Computed values

Ru (P63/mmc, no. 194), solute element Mo at the (0001)-oriented free surface, Mo adatom attached to the close-packed A step (square microfacet), one per 8.1 Å of step, unreconstructed vicinal (01-19) surface, alternating A and B steps, mean terrace width 10.5 Å by r²SCAN+rVV10 on rescaled PBEsol geometries → magnetic moment on the Mo atom 0.0 Bohr magnetons
Cu (Fm-3m, no. 225), solute element Mo at the (111)-oriented free surface, unreconstructed vicinal (557), A-type steps, 12.4 Å terraces, Mo adatom attached to the step, one per 7.6 Å of step length by r²SCAN+rVV10 on rescaled PBEsol geometries (remark: relaxed with another moment than this method's; a lower electronic state may be missing) → magnetic moment on the Mo atom 3.2 Bohr magnetons
Ti5Si3 (P63/mcm, no. 193), molybdenum diffusion via vacancies, replacing titanium, with a titanium-site vacancy as its partner by DFT-r2SCAN → m_Mo, lowest-energy state 0.0 Bohr magnetons, relaxation volume Ω_rel of the lowest-energy state -7.2 Å^3, d_min(Mo-Ti) in the lowest-energy configuration 2.54 Å, d_min(Mo-Si) in the lowest-energy configuration 2.59 Å
single interstitial Mo atom in a-Ti37Al27C36, starting positions at the largest voids, after relaxation, mean over sites by DFT-r2SCAN (remark: a learned potential made the glass) → local moment on the Mo atom at the top of the lowest migration barrier 0.0 Bohr magnetons, distance from Mo to its nearest atom at the easiest hop's saddle 2.36 Å